Calculated properties

AlN(0001) with a 3:4 ratio of adsorbed F to top-layer Al, surface Al atom (bonded to 3 N, and to F of the adsorbate; 1.8 Å below the adsorbate-free surface's top heavy atom; one of 2 alike) beside intact adsorbed WF6, surface concentration Γ = 1.00 nm⁻²; r2SCAN ΔSCF on r2SCAN+rVV10 geometries (remark: its lab check passed, but had no case like this; the slab has an unscreened polarization field; the slab's own field lowers the top's lines by roughly 0.55 eV against the substrate's; its calibration, in a metal, may not carry over; a bond of the surface opens); Al 2p3/2 BE (vs. E_vac of the adsorbate-free surface, one-point calibration to experiment) 80.54 eV